Computed values

[r2SCAN] tetragonal Ca₉B₆N₁₁ in P4mm, spin-unpolarized: formation energy = -1.24 eV/atom
[r2SCAN] CsZr28Se30 in P-6: formation energy = -1.54 eV/atom
[r2SCAN] trigonal HfScCaN₃ in P3₁12: formation energy = -1.87 eV/atom
[r2SCAN] monoclinic TiAl₂ZnN₄ in Pc: formation energy = -1.33 eV/atom
[r2SCAN] Li8Co7IrC32O32 in P-43m: formation energy = -0.84 eV/atom
[r2SCAN+rVV10] orthorhombic GeNb₂Mo₂S₈ in Imm2: formation energy = -0.96 eV/atom
[r2SCAN+rVV10] BiMg3Al5Te9 in P1: formation energy = -0.63 eV/atom
[r2SCAN] trigonal SnSc₂RbO₂ in P-3m1: formation energy = -2.08 eV/atom
[HSE06] La2Bi3Ga3O12 in P63: formation energy = -2.05 eV/atom
[r2SCAN] rhombohedral Ti₉C₈ in R-3: formation energy = -1.00 eV/atom
[r2SCAN+rVV10] tetragonal InRb₂I₃F₂ in P4/mmm: formation energy = -1.88 eV/atom
[r2SCAN] monoclinic Zn₂Ru₈Si₆H in Pm, spin-unpolarized: formation energy = -0.43 eV/atom